Computed values

Q: What does r2SCAN+rVV10 give for the band of the C-H stretch of CH bonded to two C (one mode per cell) at the reacting site after the step RuCp2 → Ru(C5H5)* + C5H5* on clean Cu(111) (lateral cell size 0.9 nm²) (remark: such values missed their lab check in r2SCAN+rVV10; the product may have lower forms)?
A: The harmonic wavenumber is 3130 cm-1, the anharmonic wavenumber (Morse estimate) is 2997 cm-1 and the harmonic wavenumber with D in place of H is 2313 cm-1.

Task: estimate the harmonic transition-state theory on RPBE//rev-vdW-DF2 result for the reaction Ni(iPr-dad)2* → Ni(CH3CH(CH3)NCHCHNC(CH3)CH3)(iPr-dad)* + H* on Al/Ni-terminated NiAl(110) precovered with 1.8 CH3CH(CH2)CH3 per nm² (1.64 nm² cell, iPr-dad: 1,4-diisopropyl-1,4-diazabutadiene) (remark: any barrier to entering the layer is left out; may be too fast, as any rise to the separated fragments isn't counted).
Answer: log10 of the reaction probability per collision from the gas (300 °C, if the layer doesn't block it) -24.7